{"compound": "HgZn5Te6", "space_group": "Pm", "method": "PET-OMat-S (machine-learned potential)", "shear modulus (Hill average) [GPa]": 18.68, "Young's modulus (Hill average) [GPa]": 48.60, "Poisson's ratio (Hill average)": 0.301, "longitudinal speed of sound in a polycrystal [km/s]": 3.354, "transverse speed of sound in a polycrystal [km/s]": 1.790, "elastic Debye temperature [K]": 190.1}
{"compound": "orthorhombic Sc2AlN3", "space_group": "Imm2, No. 44", "method": "PET-OMat-S (machine-learned potential)", "shear modulus (Hill average) [GPa]": 58.57, "Young's modulus (Hill average) [GPa]": 155.5, "Poisson's ratio (Hill average)": 0.327, "longitudinal speed of sound in a polycrystal [km/s]": 8.287, "transverse speed of sound in a polycrystal [km/s]": 4.200, "elastic Debye temperature [K]": 592.4}
{"compound": "monoclinic WMo3Si8", "space_group": "C2/m, No. 12", "method": "SevenNet-l3i5 (machine-learned potential)", "shear modulus (Hill average) [GPa]": 94.90, "Young's modulus (Hill average) [GPa]": 246.8, "Poisson's ratio (Hill average)": 0.301, "longitudinal speed of sound in a polycrystal [km/s]": 6.861, "transverse speed of sound in a polycrystal [km/s]": 3.663, "elastic Debye temperature [K]": 510.1}
{"compound": "tetragonal Ce2CoO4", "space_group": "I4/mmm, No. 139", "method": "MACE-MPA-0 (machine-learned potential)", "shear modulus (Hill average) [GPa]": 47.21, "Young's modulus (Hill average) [GPa]": 127.0, "elastic constant C11 [GPa]": 215.3, "elastic constant C12 [GPa]": 51.62, "elastic constant C13 [GPa]": 111.0, "elastic constant C33 [GPa]": 296.0}